Ca3Ga3Si2SbO14 (P321); HSE (remark: doubtful); hole mass (harmonic mean over directions) 4.139 m_e
ordered Mg0.2Hg0.8S (#156), P3m1 ordering, 10% unlike pairs; HSE; calculated smallest direct gap 0.726 eV; energy relative to the P3m1 order with 20% unlike pairs -0.722 meV/atom
NaBrF2 (#166), (0001) biaxial strain, ε = -3.6%; HSE; volume 17.5 Å³ per atom
Mg3Au8 (#12); GGA-PBEsol; volume 16.9 Å³ per atom
B2 GaCo, under 20 GPa pressure; DFT-LDA; density of states within about 0.2 eV of the Fermi level 0.628 states/eV per atom; mean Fermi velocity 2.896 10⁵ m/s
AlBN2 (#156); rMS-RPBEl (remark: doubtful); mean electron mass 0.50 electron masses
CuPd2Fe (#139), ferromagnetic alignment; r2SCAN+SOC; largest spin moment on one atom 3.369 μB; largest orbital moment on one atom, in size 0.058 μB
CuNCO (#63); evGW0+BSE; binding energy of the lowest direct exciton 0.413 eV; refractive index at 589 nm with excitons 2.357